alpha-aluminium oxide (space group R-3c, #167), C–Zn complex (C_{O}–Zn_{Al}), charge 0, spin 1/2, about C1 symmetry, nucleus: O with 3 Al at 1.82 to 2.03 Å and 1 Zn at 2.11 Å, 2.55 Å from the atom with the most spin / HSE06 hybrid DFT (remark: this charge is never the stable one) / principal ¹⁷O hyperfine value (smallest in size): -23.5 MHz / principal ¹⁷O hyperfine value (middle in size): -23.7 MHz / principal ¹⁷O hyperfine value (largest in size): -57.7 MHz / core-polarization part of the isotropic ¹⁷O hyperfine coupling: 9.00 MHz